First-principles data

Compound	Space group	System	Theory	Remark	γ_surf [J/m2]	measured
trigonal Al₃Mg	No. 156	(0001)-oriented surface	DFT-r2SCAN	-	0.85	-
tetragonal HgMg₂Te₃	No. 119	(001)-oriented surface	r2SCAN+rVV10	-	0.24	-
rhombohedral HfSrS₃	No. 148	(112̄0)-oriented surface	DFT-r2SCAN	-	0.54	-
trigonal AlHg₂CsTe₄	No. 152	(101̄2)-oriented surface	DFT-r2SCAN	-	0.20	-
orthorhombic SnHfGeS₄	No. 62	(101)-oriented surface	r2SCAN+rVV10	-	0.37	-
monoclinic GaZnGeN₃	No. 4	(102)-oriented surface	DFT-r2SCAN	may be polar	1.91	-
tetragonal ordered BeIn₀.₅Ga₁.₅SnAs₄	No. 81	(102)-oriented surface	DFT-r2SCAN	-	0.75	-
cubic NF₃	No. 198	(221)-oriented surface	r2SCAN+rVV10	-	0.06	-
monoclinic TlSbP₂S₆	No. 4	(001)-oriented surface	DFT-r2SCAN	-	0.18	-
hexagonal TaC	No. 194	(101̄3)-oriented surface	DFT-r2SCAN	-	2.52	TaC (phase not stated): mean surface energy 1.29 J/m² (1373 K)
rhombohedral MoNb₄Ti₂Hf	No. 166	(011̄8)-oriented surface	DFT-PBEsol	-	2.22	-
orthorhombic MoTi₂Si	No. 40	(100)-oriented surface	DFT-r2SCAN	-	2.16	-
tetragonal CuCaLiSiS₄	No. 82	(101)-oriented surface	DFT-r2SCAN	-	0.48	-
orthorhombic Ti₃Ge	No. 63	(110)-oriented surface	DFT-r2SCAN	-	1.68	-
monoclinic Sn₂PbGeTe₄	No. 8	(010)-oriented surface	r2SCAN+rVV10	-	0.42	-
orthorhombic Ta₂HfSb	No. 63	(010)-oriented surface	DFT-PBEsol	-	1.26	-